First-principles data

Compound  Symmetry  Case  Theory  Remark  Result
rhombohedral MnO  R-3m, No. 166  neutral missing manganese atom (VMn), 28-site supercell  DFT-PBEsol  -  total magnetic moment per cell 3 μ_B; largest single-site spin moment (m_max) 4.286 μ_B
monoclinic In3PSb2  Cm, No. 8  neutral missing phosphorus atom (VP), 30-site supercell  DFT-r2SCAN  doubtful  total magnetic moment per cell 0.250 μ_B; largest single-site spin moment (m_max) 0.032 μ_B
InAs  -  neutral missing arsenic atom (VAs), 32-site supercell  HSE06+D4  doubtful  total magnetic moment per cell 1 μ_B
rhombohedral ScAl3O6  R3, No. 146  titanium on the scandium site (TiSc), 1 out of 4  DFT-PBEsol  -  total magnetic moment per cell 0.999 μ_B; largest single-site spin moment (m_max) 0.856 μ_B
rhombohedral NaBiF4  R-3m, No. 166  zinc on the bismuth site (ZnBi), 1 out of 4  DFT-r2SCAN  -  total magnetic moment per cell 1 μ_B; largest single-site spin moment (m_max) 0.069 μ_B
ScInSi2O7  C2  neutral Si vacancy, 33-atom cell  DFT-PBE  -  total magnetic moment per cell 4 μ_B; largest single-site spin moment (m_max) 0.830 μ_B
MoWO6  P4mm  P substituting for O (next to 1 W), under +1.5% of biaxial strain in the (001) plane, 4.17% P  DFT-PBEsol  doubtful: the moment doesn't fit the electron count, so bands are partly filled on this k-mesh  total magnetic moment per cell 2.097 μ_B; largest single-site spin moment (m_max) 0.750 μ_B
zinc-blende AlP  F-43m  S substituting for P, 1 in 16  PW91  doubtful  total magnetic moment per cell 0.000 μ_B; largest single-site spin moment (m_max) 0.000 μ_B
ilmenite NiTiO3  -  chromium on the nickel site (CrNi), 1 out of 8  DFT-PBEsol  not the ground state  total magnetic moment per cell 16 μ_B
tetragonal LiH2N  -  carbon on the nitrogen site (CN), C doping level: 25%  DFT-PBEsol  -  total magnetic moment per cell 1 μ_B
tetragonal Cs2Na2TeS  P4mm, No. 99  neutral missing cesium atom (VCs) (14-fold site), 24-site supercell  DFT-PBE  -  total magnetic moment per cell 0.975 μ_B; largest single-site spin moment (m_max) 0.078 μ_B
trigonal InGaBP3  P3m1, No. 156  neutral missing gallium atom (VGa), 24-site supercell  PBE0  doubtful  total magnetic moment per cell 0.500 μ_B; largest single-site spin moment (m_max) 0.067 μ_B
InGaAl2N4  Pm  neutral N vacancy (site 3 of 4), 32-atom cell  DFT-PBE  doubtful  total magnetic moment per cell 0.260 μ_B; largest single-site spin moment (m_max) 0.082 μ_B
SnGe2O6  C2/c  V substituting for Sn, 1 in 4  DFT-r2SCAN  -  total magnetic moment per cell 1 μ_B
Na3SbO4  P-43n  Sn substituting for Sb, 1 in 4  DFT-PBEsol  -  total magnetic moment per cell 1 μ_B; largest single-site spin moment (m_max) 0.161 μ_B
rhombohedral ScIn2GaO6  R3, No. 146  lead on the gallium site (PbGa), 1 out of 4  DFT-r2SCAN  doubtful  total magnetic moment per cell 0.926 μ_B